DFT results

Q: What does DFT (r2SCAN) give for a Zn atom (bonded to 4 O; 3.35 Å from the defect) at an O vacancy holding two H (charge 0; as two H on metals; the missing O was bonded to 2 In and 2 Zn; nearest metals Zn at 1.8 Å, Zn at 2.0 Å, In at 2.2 Å, Ga at 3.4 Å and Ga at 3.5 Å) in a-InGaZnO4 model prepared by cooling at 270 K/ps (remark: not checked against measurements; a learned potential made the glass; includes a lasting rearrangement of the glass; with the core hole its sign may differ)?
A: The initial-state Zn 1s binding-energy shift (relative to its element's mean in the defect-free film) is 0.39 eV and the initial-state Zn 1s binding-energy shift (relative to the same atom without the defect) is -0.09 eV.